## HgS3Zn2(11-20) surface [R3m, No. 160], 3.9 Å thick film
DFT-PBEsol results
ionization potential: 6.00 eV